crystal  symmetry  case  functional  calculated E_g [eV]
intermetallic MnCoGa (110)  I4mm, #107  d_slab = 10.4 Å  HSE06  0.0
NbSnS2Se2  C2/m, #12  -  rVV10  0.0